Calculations on the zinc–zinc complex (ZnGa–ZnGa) in GaN (gallium nitride) (charge 0, spin 1, about Cs symmetry, nucleus: Ga with 4 N at 1.92 to 1.97 Å, 3.3 Å from the atom with the most spin) with HSE (remark: probably depends on the cell's size) yield a quadrupole coupling eQVzz/h of ⁶⁹Ga of -10.9 MHz, a field-gradient asymmetry η of 0.57, a net spin on the atom (in its Voronoi cell) of -0.001 electrons, a net s spin on the atom (in its PAW sphere) of -0.002 electrons, a net p spin on the atom (in its PAW sphere) of 0.001 electrons and a net d spin on the atom (in its PAW sphere) of 0.004 electrons.
Calculations on substitutional beryllium on the gallium site (BeGa) in monoclinic gallium oxide (charge +1, spin 1, on the Ga site with 4 O at a mean 1.84 Å, about C1 symmetry, nucleus: Ga with 4 O at 1.83 to 1.87 Å, 5.13 Å from the atom with the most spin) with r2SCAN on HSE06 geometries (remark: a lower, rearranged state exists) yield a quadrupole coupling eQVzz/h of ⁶⁹Ga of 20.0 MHz and a net spin on the atom (in its Voronoi cell) of -0.003 electrons.